First-principles data

| crystal | space group | case | method | ionization energy [eV] |
|---|---|---|---|---|
| Ga$_4$HgP$_4$Se | #160 | (11$\bar{2}$0) slab, 3.9 Å thick film | HISS+SOC | 6.40 |
| ZrKTe$_2$ | #160 | (11$\bar{2}$0) slab, 8.1 Å thick film | HISS+SOC | 3.53 |